Calculated properties

| Compound | Space group | Case | Theory | Remark | E_surf [J/m2] |
|---|---|---|---|---|---|
| ordered Ta0.8Nb0.2 | I4/m | (001) facet, slab thickness = 6.6 Å | HSE | doubtful: it includes the strain energy of another functional's geometry | 2.84 |
| La4Zn3Ga | R-3m | (11-20) facet, slab thickness = 10.4 Å | HISS | doubtful: it includes the strain energy of another functional's geometry | 0.81 |
| LaInOSe2 | P4/nmm | (101) facet, slab thickness = 7.8 Å | N12 | doubtful: it includes the strain energy of another functional's geometry | 0.34 |
| CsHg2InSe4 | I222 | (001) facet, slab thickness = 13.8 Å | SOGGA | doubtful: it includes the strain energy of another functional's geometry | 0.11 |
| Ti5Ir6Zn | Immm | (001) facet, slab thickness = 18.5 Å | GGA-PBEsol | - | 2.70 |
| MnCoPtGa | F-43m | (110) surface, 4.2 Å film | HSEsol | doubtful: it includes the strain energy of another functional's geometry | 1.81 |
| CdZn3Se3Te | P3m1 | (11-20) facet, slab thickness = 6.2 Å | GGA-PBEsol | - | 0.26 |
| Ag2Al3 | R-3m | (10-11) facet, slab thickness = 7.6 Å | PET-OMat-S (machine-learned potential) | - | 0.87 |